Crystal & Case & Theory & Result \\
\hline
[Fe(C2H6NO)(H2O)4]2+ cation in aqueous media & octahedral, sextet, ligand bound by 1 alcohol O and 1 amine N; ligand, in any protonation state: ethanolamine & B3LYP-D4/C-PCM with no outer waters & O-H bond length of the most positive H 0.972 Å; zero-point energy 492.5 kJ/mol; coordination number of Fe 6 \\
[Sc(OH)4(H2O)2]- (solvent: water) & distorted octahedral, singlet & B3LYP-D4/C-PCM with no outer waters & O-H bond length of the most positive H 0.970 Å; zero-point energy 248.6 kJ/mol; coordination number of Sc 6 \\
[Sn(C2H3N3)(H2O)3]2+ cation in aqueous media & distorted seesaw, singlet, ligand bound by 1 ring N, protonated at ring N; ligand, in any protonation state: 1,2,4-triazole & B3LYP-D4/C-PCM with no outer waters & O-H bond length of the most positive H 0.974 Å; zero-point energy 353.8 kJ/mol; coordination number of Sn 4 \\
[Si(C3H4O3)(OH)3]- (solvent: water) & trigonal bipyramidal, singlet, ligand bound by 1 alcohol O and 1 carboxyl O; ligand, in any protonation state: L-lactate & B3LYP-D4/C-PCM with no outer waters & O-H bond length of the most positive H 0.968 Å; zero-point energy 307.7 kJ/mol; coordination number of Si 5 \\
[MoO2(C6H5O2)2] species in an aqueous medium & distorted octahedral, singlet, ligand bound by 2 phenolic O and 2 phenolic OH, protonated at coordinated phenolic O ×2; ligand, in any protonation state: catecholate & B3LYP-D4/C-PCM with no outer waters & O-H bond length of the most positive H 0.972 Å; zero-point energy 535.4 kJ/mol; coordination number of Mo 6 \\
aqueous CH4O3S & singlet, protonated at sulfuryl O; ligand, in any protonation state: methanesulfonate & B3LYP-D4/C-PCM with no outer waters & O-H bond length of the most positive H 0.979 Å; zero-point energy 161.1 kJ/mol \\
[Cu(H2PO4)2(H2O)4] species in an aqueous medium & octahedral, doublet, ligand bound by 2 phosphoryl O, protonated at phosphoryl O ×4; ligand, in any protonation state: phosphate & B3LYP-D4/C-PCM with no outer waters & O-H bond length of the most positive H 0.973 Å; zero-point energy 463.7 kJ/mol; coordination number of Cu 6 \\
[Ga(H3SiO4)(OH)(H2O)4]⁺ in aqueous solution & octahedral, singlet, ligand bound by 1 O, protonated at O ×3; ligand, in any protonation state: silicate & B3LYP-D4/C-PCM with no outer waters & O-H bond length of the most positive H 0.972 Å; zero-point energy 421.9 kJ/mol; coordination number of Ga 6 \\